- Pt3PdMo2 (space group Pmm2): r²SCAN lightness (L*) 83, CIELAB red-green coordinate a* 0.00, colour coordinate b* -3, colour coordinate C* (CIELAB) 3
- FePtAu2 (space group P4mm): r²SCAN lightness (L*) 83, CIELAB red-green coordinate a* -1, colour coordinate b* 6, colour coordinate C* (CIELAB) 6
- Mg14BiSb (space group P-6m2): r²SCAN lightness (L*) 93, CIELAB red-green coordinate a* -2, colour coordinate b* 0.00, colour coordinate C* (CIELAB) 2
- AgMgSrSi2 (space group I-4m2): r²SCAN lightness (L*) 71, CIELAB red-green coordinate a* -1, colour coordinate b* -1, colour coordinate C* (CIELAB) 1